Calculated properties

* RbAtBr4 (space group C2/c): r²SCAN+rVV10 electron density-of-states effective mass 5.5 m_e, effective density of states in the conduction band at 300 K 3.2e+20 cm⁻³, energy offset of the second conduction band from the first 0.01 eV, hole mass 2.7 m_e, valence-band density-of-states effective mass 6.3 m_e, N_v at 300 K 4e+20 cm⁻³
* CsKMgBr4 (space group P2_1/m): r²SCAN+rVV10 electron density-of-states effective mass 0.36 m_e, effective density of states in the conduction band at 300 K 5.5e+18 cm⁻³, energy offset of the second conduction band from the first 1.56 eV, hole mass 1.5 m_e, valence-band density-of-states effective mass 5.1 m_e, N_v at 300 K 2.9e+20 cm⁻³
* Mg4CoO5 (space group P-1): r²SCAN+U electron density-of-states effective mass 12 m_e, effective density of states in the conduction band at 300 K 1.1e+21 cm⁻³, gap to the next-higher conduction band in the same spin channel 0.06 eV, hole mass 33 m_e, valence-band density-of-states effective mass 22 m_e, N_v at 300 K 2.5e+21 cm⁻³
* SrLaScO4 (space group I4mm): r²SCAN electron density-of-states effective mass 0.76 m_e, effective density of states in the conduction band at 300 K 1.7e+19 cm⁻³, energy offset of the second conduction band from the first 0.54 eV, hole mass 2.0 m_e, valence-band density-of-states effective mass 9.0 m_e, N_v at 300 K 6.7e+20 cm⁻³